Computed values

With PBE0-D3(BJ)//ωB97X-D3(BJ), we obtain for the formation of [RhH(acac)Br] from [Rh(acac)] and HBr by gas-phase oxidative addition (acac: acetylacetonate) (remark: the same calculation in ωB97M-V missed its lab check on activation energies; a ground state's spin is unsure) a transition-state enthalpy relative to the separated reactants at 298 K for the triplet pathway of -38.1 kJ mol⁻¹. Calculations on the gas-phase protolysis TiCpCl3 + HCl → TiCl4 + CpH with CCSD(T)//ωB97X-D3(BJ) (remark: the same calculation in ωB97M-V missed its lab check on activation energies; its basis overbinds saddles with such heavy atoms, so the barrier is probably too low) yield a ΔH‡(298 K) relative to separated reactants on the singlet surface of 155.6 kJ mol⁻¹. With PW6B95-D3(BJ)//ωB97X-D3(BJ), we obtain for the gas-phase formation of W(OH)3Cl2 and HCl from W(OH)2Cl3 and H2O by protonolysis (remark: the same calculation in ωB97M-V missed its lab check on activation energies; the saddle lies below the separated products; strong spin-orbit coupling is left out) a ΔH‡ (298 K, doublet path, vs. separated reactants) of 8.6 kJ mol⁻¹. Calculations on the gas-phase protolysis Ni(CH2CHCH2)Cp + CH3CH(CH3)OH → Ni(CH3CH(CH3)O)Cp + CH3CHCH2 with PBE0-D3(BJ)//ωB97X-D3(BJ) (remark: the same calculation in ωB97M-V missed its lab check on activation energies; spin-contaminated) yield a ΔH‡(298 K) relative to separated reactants on the singlet surface of 59.1 kJ mol⁻¹.